First-principles data

Calculations on CH₃NC_ads on molybdenum (321) with rev-vdW-DF2 yield a closest C(ads)–Mo(surf) contact of 2.14 Å, a closest N(ads)–Mo(surf) contact of 2.16 Å, a longest carbon-nitrogen bond length in the adsorbate of 1.47 Å and a d_C–H of the adsorbed species of 1.10 Å.